DFT results

KHgUBr$_{6}$ in P$\bar{3}$1c was studied in r2SCAN+U, where its centroid of the occupied U 5f PDOS (E$_{VBM}$ = 0) equals -1.91 eV, its occupation n_4p per Br atom equals 5.3 and its centroid of the occupied Br 4p PDOS (E$_{VBM}$ = 0) equals -2.47 eV.

Within r2SCAN+rVV10, TlAg$_{2}$InCl$_{6}$ in R3 is found to have a centroid of the occupied In 5s PDOS (E$_{VBM}$ = 0) of -7.32 eV, an occupation n_5p per In atom of 1.4, an occupation n_3p per Cl atom of 5.5 and a centroid of the occupied Cl 3p PDOS (E$_{VBM}$ = 0) of -2.85 eV.